DFT results

According to r²SCAN with semicore states, an O atom (bonded to 3 In and 1 Zn at 2.07 to 2.23 Å) in a-In–Ga–Zn–O with cation ratio In:Ga:Zn = 5:1:3 (no defects, quench #3) (remark: such values missed their lab check; a learned potential made the glass) has a ¹⁷O quadrupolar coupling constant C_Q of 2.12 MHz.